DFT results

Crystal  Space group  Functional  Result
delta-NiIn(110) surface  -  the study of adsorption in the RPA (on RPBE's orbitals and structures)  E_top − E_other for CO (RPA, most favorable other site) -0.15 eV; RPA site energy difference for adsorbed H (atop minus most favorable other site) 0.29 eV
L12 ZrIr₃(111) surface  Pm-3m  the study of adsorption in the RPA (on RPBE's orbitals and structures)  E_top − E_other for CO (RPA, most favorable other site) 0.00 eV
Cu₂Au₃(001) surface  I4/mmm  the study of adsorption in the RPA (on RPBE's orbitals and structures)  E_top − E_other for CO (RPA, most favorable other site) -0.25 eV
LaPd₆Cu₆(011) surface  Immm  the study of adsorption in the RPA (on RPBE's orbitals and structures)  E_top − E_other for CO (RPA, most favorable other site) -0.03 eV